gas-phase dissociative ionization e⁻ + InMe2Et → InMe2⁺ + C2H5 + 2 e⁻; CCSD(T)//ωB97X-D3(BJ) (remark: not checked against measurements); minimum energy thermochemically required for the reaction at 0 K: 8.36 eV
gas-phase abstraction Ti(N(CH3)2)4 + CH3 → Ti(CH3NCH2)(N(CH3)2)3 + CH4; ωB97M-V//ωB97X-D3(BJ) (remark: this method missed its lab check on transition metals' reaction enthalpies); enthalpy of reaction at 298 K: -76.5 kJ mol⁻¹; ΔG_rxn (100 °C, 1 bar): -79.2 kJ mol⁻¹; ΔG_rxn (200 °C, 1 bar): -79.4 kJ mol⁻¹; ΔG_rxn (300 °C, 1 bar): -79.5 kJ mol⁻¹; ΔG_rxn (400 °C, 1 bar): -79.4 kJ mol⁻¹
gaseous TiCpMe, name: (cyclopentadienyl)(methyl)titanium; B2GP-PLYP-D3(BJ)//ωB97X-D3(BJ) (remark: not checked against measurements; a ground state's spin is unsure; more diffuse functions might bind the anion more); adiabatic electron affinity (AEA): 0.21 eV; vertical electron detachment energy of the anion: 0.20 eV
CsCl-type NiAl(110) roughened by a two-layer-high mound of about one monolayer of its own atoms, cell cross-section parallel to the surface: 93 Å²; PBEsol + Boltzmann transport (remark: the same calculation in r2SCAN missed its lab check on pure metals); non-specularity 1 − p of electron scattering (0 if specular): 0.871; thickness-normalized surface resistivity contribution, Δρ·t per surface, thick film, current-direction average: 11.98 μΩ cm nm; dρ/d(1/t) per surface in the thick-film limit, J ∥ [001]: 8.49 μΩ cm nm; dρ/d(1/t) per surface in the thick-film limit, J ∥ [11̄0]: 15.50 μΩ cm nm
GeCl(NH₂)₂ → Ge(NH₂)₂ + Cl (gas phase); r2SCAN-D4//ωB97X-D3(BJ) (remark: not checked against measurements); energy required to break the bond at T = 0 K: 2.22 eV
180° domain wall on (010) in polar orthorhombic (Pca21) Hf₀.₉₈₆Si₀.₀₁₄O₂, same tetragonal pattern on both sides, polar layers in registry, one random alloy configuration, 216-site supercell; r2SCAN+rVV10 (remark: not checked against measurements; the walls aren't all flat; a lower form on the path isn't counted); domain-wall energy: 334 mJ/m²
substitutional W on an Ga site with added H near the amorphous HfO₂/amorphous InGa₃Zn₂O₈ interface, distance from interface 1 into the amorphous InGa₃Zn₂O₈: 1.5 Å; hybrid DFT (HSE06) (remark: one site in one model; includes a wider rearrangement of the stack; not checked against measurements); H binding energy with E_F at the conduction band edge of a-InGa₃Zn₂O₈ (free-atom reference, positive = bound): 3.70 eV
amorphous-phase SiO₂, reaction Si-O + HF → Si-F + H-O of one molecule with one Si-O bond, state: pre-reaction complex, site: one bond selected for low TS energy, length: 1.62 Å, attacked Si neighbours: 4 O, leaving O neighbours: 2 Si, bond angle at leaving O: 128°; r2SCAN+rVV10 (remark: a learned potential made the glass); r(Si_attacked–O_leaving): 1.62 angstrom; distance between the attacked Si and the F of the molecule: 2.96 angstrom; separation between the incoming molecule's F and the transferred H: 0.95 angstrom; O(leaving)–H(transferred) distance: 3.68 angstrom
4H-SiC (P63mc), interstitial Fe, net spin 2 μB at charge +2 and 3 μB at charge +1, in a metastable form at charge +2; DD-r2SCAN (remark: a lower electronic state was found; such values missed their lab check); vertical transition energy for radiative electron capture, initial charge state +2: 2.71 eV; vertical photoionization energy for hole emission from charge state +2: 0.79 eV
Si-N bond breaking by aqueous NH₄⁺/HF₂⁻ etchant in the Si nitride model cluster Si(NH₂)₂(OH)-NHSiH₃, associative reaction path, 1 M etchant as a preformed complex, 3 added explicit waters; ωB97M-V/SMD//B3LYP-D4 (remark: this method missed its lab check); electronic energy of INT3 (adduct) relative to the separated reactants: -127.8 kJ mol⁻¹; ΔE_elec of hydrogen-transfer TS4 relative to infinitely separated reactants: -95.9 kJ mol⁻¹; ΔE_elec of adduct IM4 relative to the isolated reactants: -101.2 kJ mol⁻¹; electronic energy of the fifth transition state relative to the separated reactants (H transfer): -83.1 kJ/mol; ΔE_elec of the adduct Int5 relative to infinitely separated reactants: -89.2 kJ mol⁻¹; electronic energy of the sixth transition state relative to the separated reactants (Si-N breaks): -77.2 kJ/mol
tetragonal (P42/nmc) Hf0.5Zr0.5O2 with Al on 6.25% of the cation sites and compensating vacancies on 1.56% of the O sites, clamped to the polar phase's (111) plane at -3% biaxial strain, in its own lowest orientation, one quasi-random Hf15Zr15Al2O63 cell; HSE06 on r2SCAN+rVV10 geometries (remark: the same calculation in r2SCAN+rVV10 missed its lab check; the tetragonal cell is distorted, and is tetragonal only on average); energy relative to the antipolar Pbca film: -63.4 meV per formula unit
tetragonal (P42/nmc) phase of ZrO₂ doped with La on 6.25% of cation sites, with 1.56% of the O sites vacant for charge compensation, Zr₃₀La₂O₆₃ SQS supercell, one configuration, matched to the polar phase's (111) plane at -3% biaxial strain, own lowest-energy orientation; DFT (LDA) (remark: not checked against measurements); mean high-frequency relative permittivity: 5.50